the protonolysis reaction IrH(CO)₄(g) + HI(g) → IrI(CO)₄(g) + H₂(g) was studied in CCSD(T)//ωB97X-D3(BJ) (remark: the same calculation in ωB97M-V missed its lab check on transition metals' reaction enthalpies), where its H(products) − H(reactants) at 298 K equals -32.2 kJ/mol.

Within PW6B95-D3(BJ)//ωB97X-D3(BJ), the protonolysis reaction SiH₂ClF(g) + HF(g) → SiH₂F₂(g) + HCl(g) is found to have a H(products) − H(reactants) at 298 K of -48.9 kJ/mol.

Within CCSD(T)//ωB97X-D3(BJ), the gas-phase addition WOF4 + HCOOH → W(HCOO)(OH)F4 (remark: not checked against measurements; a species has a lower isomer) is found to have a H(products) − H(reactants) at 298 K of 24.3 kJ/mol.

Within r2SCAN-D4//ωB97X-D3(BJ), the ligand redistribution HfH₂I₂(g) + AlH₃(g) → HfH₃I(g) + AlH₂I(g) (remark: not checked against measurements) is found to have a H(products) − H(reactants) at 298 K of 52.2 kJ/mol.